Computed values

| crystal | symmetry | case | method | remark | result | lab value |
|---|---|---|---|---|---|---|
| wurtzite-derived Mg2PN3 | - | +1.5% [001] uniaxial strain, lateral dimensions fixed | N12 | - | onset energy of strong light absorption (abs. coeff. 10/μm) 5.175 eV; 589 nm reflectivity 12.78 %; index of refraction at 589 nm 2.113; optical constant k at λ = 589 nm 0.000; index of refraction at 193 nm 2.632; optical constant k at λ = 193 nm 0.992 | - |
| Mg3La4Ge | P4/mmm | +1.5% equibiaxial strain in (110) | DFT-r2SCAN | - | mean atomic volume 30.8 Å³/atom | - |
| TiIrCu4 | F-43m | - | DFT-HSE06 | - | mean atomic volume 12.6 Å³/atom | - |
| Al2BP2As | I-4m2 | - | DFT-PBEsol | - | VRH shear modulus G 53.35 GPa; Young's modulus E in the Hill approximation 135.3 GPa; single-crystal elastic constant C11 175.3 GPa; single-crystal elastic constant C12 36.44 GPa; single-crystal elastic constant C13 68.38 GPa | - |
| SbB3N2P2 | P3m1 | - | DFT-PBEsol | - | density of states within about 0.2 eV of the Fermi energy 0.144 states/eV per atom | - |
| B6As (boron subarsenide) | R-3m | [0001], [11-20] shear strain component = +0.75% | MS2 | doubtful | electron band mass 0.33 mₑ | - |
| C8H20Cl4Se2Sn | P2_1/c | under 0.5 GPa | r2SCAN+D3(BJ) | - | computed minimum direct band gap 3.077 eV | - |
| In2CuAu3Sn3 | P3m1 | - | r2SCAN+rVV10 | - | formation energy -0.12 eV per atom | - |
| Ag2HgSiS3Te | Cm | - | rMS-RPBEl | - | computed bandgap 0.44 eV | - |
| MnPd | P4/mmm | - | rMS-RPBEl | - | density of states within about 0.4 eV of the Fermi energy 0.403 states/eV per atom; highest spin moment of any atom 3.943 Bohr magnetons | MnPd (CuAuI type, P4/mmm): ordered moment 4.4 μB (for Mn, 298 K, neutron diffraction) |
| Ir5NiSe8 | F-43m | on the lattice of Co5NiSe8 | PBEsol+DMFT | - | largest paramagnetic-state d-shell local moment at long times 0.054 Bohr magnetons; highest instantaneous on-site magnetic moment of the d electrons 0.982 Bohr magnetons; ratio of the quasiparticle effective mass to the band mass 1.041 | - |
| Sc3GeN | Pm-3m | under 12 GPa | HSE12 | - | mean atomic volume 15.0 Å³/atom | - |
| inverse Heusler Ti2FeGa | F-43m | uniaxial strain ε = +1.2% along [111] | TM | - | computed bandgap 0.00 eV | - |
| Pt2AgIn4 | R-3m | on the lattice of Ni2AgIn4 | DFT-HSE06 | - | density of states within about 0.2 eV of the Fermi energy 0.337 states/eV per atom | - |
| BaPtGe2 | R-3m | - | DFT-r2SCAN | - | mean atomic volume 23.6 Å³/atom | - |
| C18H12Br4 | P-1 | at 6 GPa | rVV10 | - | wavenumber of the lowest-lying optical phonon at the Brillouin zone centre (negative if imaginary) 58.85 cm⁻¹ | - |
| Ba4Ga | I4/m | - | DFT-HSE06 | - | K_0 11 GPa | - |
| MgCd3Zn2Se6 | Cm | -1.5% equibiaxial strain in (001) | AK13 | - | computed bandgap 2.45 eV | - |
| Ni5Co2Pt4 | Cm | - | EAM (force field) | without LO-TO splitting | highest Γ-point phonon frequency 268 cm⁻¹ | - |
| C10H6N2O4 | P-1 | under 1.5 GPa | r2SCAN+D3(BJ) | - | computed minimum direct band gap 2.137 eV | - |
| AgCuNiO2 | Pnma | - | PBE+U | - | a-axis lattice constant 7.809 angstrom; lattice constant b 2.984 angstrom; lattice parameter c 11.02 angstrom | - |
| Mo2AsN | Pmm2 | - | MACE-MPA-0 (machine-learned potential) | - | VRH shear modulus G 52.50 GPa; Young's modulus E in the Hill approximation 146.1 GPa; Poisson's ratio from the Hill-averaged bulk and shear moduli 0.391; longitudinal sound speed in the polycrystalline material 5.755 km/s; isotropic aggregate V_S 2.433 km/s; Debye temperature Θ_D from the average sound velocity 347.0 K | - |
| Zr4In2AlGa | Cmmm | - | DFT (LDA) | - | density of states within about 0.4 eV of the Fermi energy 0.700 states/eV per atom | - |
| alpha-oxygen (O) | - | under biaxial strain of -4.5% in the (100) plane, other dimensions fixed | rVV10 | doubtful: the cells may differ in a second way, such as a distortion that only some of them made, so their differences needn't come from the stated change | electron band mass 2.63 mₑ | - |